First-principles data

compound  method  remark  valence offset (film less substrate) [eV]  conduction offset (film less substrate) [eV]
InGaSb₂(100) [zincblende (110)]/lanthanum scandate (100) interface  r²SCAN+rVV10 with HSE06 band edges  -  3.42  -2.31
KLaTe₂(101̄4)/copper indium sulfide (101) interface  r²SCAN+rVV10 with HSE06 band edges  -  -0.296  0.475
gallium(III) selenide (010)/BST50(100) [perovskite (110)] interface  r²SCAN+rVV10 with HSE06 band edges  -  2.85  1.60
silver indium telluride (110)/Ca₃SiO(001) interface  r²SCAN+rVV10 with HSE06 band edges  -  -0.975  -0.732
Fm-3m SrS(100) on Fm-3m MgO(100), fit 2  r²SCAN+rVV10 with HSE06 band edges  -  1.28  -2.00
SrCaSi(101)/zinc silicon nitride (120) interface  r²SCAN+rVV10 with HSE06 band edges  -  2.42  -1.62
In₄Sn₃O₁₂(011̄)/hexagonal molybdenum ditelluride (0001) interface  r²SCAN+rVV10 with HSE06 band edges  -  -2.53  -0.954
NaErS₂(101̄1)/hexagonal molybdenum ditelluride (0001) interface, coincidence cell 2  r²SCAN+rVV10 with HSE06 band edges  4f levels left out  -0.871  1.06
P-3m1 Pr2O2S(01-11) on Fd-3m Si(100), fit 3  r²SCAN+rVV10 with HSE06 band edges  4f levels left out  -2.18  0.581
calcium zirconate (010)/indium nitride (101̄0) interface  r²SCAN+rVV10 with HSE06 band edges  -  -1.45  3.50
Fd-3m Si(111) on Cm AlGa3N4(010) [wurtzite (11-20)]  r²SCAN+rVV10 with HSE06 band edges  -  2.19  -0.423
silicon(110)/zinc monoantimonide (100) interface  r²SCAN+rVV10 with HSE06 band edges  -  -0.195  0.256
Ca₃SnO(110)/gallium antimonide (110) interface  r²SCAN+rVV10 with HSE06 band edges  -  0.358  -0.0156
I41/amd YVO4(110) on Pmn21 Cu2CdSiS4(110)  r²SCAN+rVV10 with HSE06 band edges  -  -3.23  -1.13
lutetium titanate (110)/yttrium dititanate (110) interface  r²SCAN+rVV10 with HSE06 band edges  -  0.166  -0.0635
P4/nmm AgLaOS(001) on F-43m SiGe(110)  r²SCAN+rVV10 with HSE06 band edges  -  -0.282  1.10
MgRh₂O₄(100)/indium phosphide (100) interface, coincidence cell 2  r²SCAN+rVV10 with HSE06 band edges  -  -0.197  1.54
I4/mmm RbAgO(110) on C2/c Nb2O5(100), fit 2  r²SCAN+rVV10 with HSE06 band edges  -  0.448  -0.778
R-3c Ga2O3(01-12) on F-43m AlP(110)  r²SCAN+rVV10 with HSE06 band edges  -  -2.88  -0.509
P-3m1 SrZn2P2(10-11) on I-42d CuInS2(101)  r²SCAN+rVV10 with HSE06 band edges  -  0.935  1.19
niobium pentoxide (100)/bismuth niobate (010) interface  r²SCAN+rVV10 with HSE06 band edges  -  -0.583  -0.617
lead zirconate (100)/tetraindium triselenide (010) interface  r²SCAN+rVV10 with HSE06 band edges  -  -2.54  0.370
RbLaS₂(101̄4)/indium phosphide (110) interface  r²SCAN+rVV10 with HSE06 band edges  -  -1.14  0.904
P-4m2 AlInAs2(100) [zincblende (110)] on F-43m InP(110)  r²SCAN+rVV10 with HSE06 band edges  -  0.256  0.272